DFT results

| compound | case | theory | remark | highest Hirshfeld spin population of any NMe2 group | Hirshfeld spin population on the siloxo ligand |
|---|---|---|---|---|---|
| gaseous Hf(NMe2)3(OSiH3)⁻ | doublet, anion of: tris(dimethylamido)(siloxo)hafnium | ωB97X-D3(BJ) | the ion is at best metastable | 0.07 | 0.12 |